Computed values

Within rev-vdW-DF2, neutral tungsten on the antimony site in hexagonal ZrWSb$_2$Cl$_2$ [P$\bar{6}$m2] (24 atoms/cell) is found to have a near-Fermi-level density of states (DOS, window half-width ≈ 0.4 eV) of 0.310 states/eV per atom.
Pt3Li2 [C2/m] was studied in PBEsol (remark: doubtful), where its near-Fermi-level density of states (DOS, window half-width ≈ 0.4 eV) equals 0.457 states/eV per atom.
tetragonal Al$_2$CoIr [P4/mmm] was studied in PBEsol, where its near-Fermi-level density of states (DOS, window half-width ≈ 0.4 eV) equals 0.319 states/eV per atom, its degree of spin polarisation around E$_F$ equals 10.82 % and its highest spin magnetic moment among all atomic sites equals 0.241 Bohr magnetons.
Within LDA, TiTaCN [R3m] is found to have a near-Fermi-level density of states (DOS, window half-width ≈ 0.4 eV) of 0.333 states/eV per atom.